{"formula": "TlAg15Mg8Ge8Se32", "sg": "P-4", "xc": "hybrid DFT (HSE06)", "heat of formation [eV/atom]": -0.6}